DFT results

Crystal & Symmetry & Functional & Single-crystal elastic constant C13 [GPa] & Single-crystal elastic constant C33 [GPa] & Single-crystal elastic constant C44 [GPa] & Poisson's ratio (Hill) & Aggregate compressional wave velocity V$_P$ [km/s] & Transverse sound velocity v$_t$ of the polycrystalline aggregate [km/s] \\
\hline
LiYTe2 & R3m & PBE & 12.41 & 22.88 & 2.12 & 0.400 & 2.442 & 0.998 \\
Mg$_6$S$_2$Se$_3$Te & P3m1, #156 & LDA & 38.09 & 71.03 & 13.29 & 0.366 & 4.723 & 2.171 \\